{"formula": "Zr₂TiN₃", "sg": "No. 164", "xc": "r²SCAN", "bulk modulus [GPa]": 267}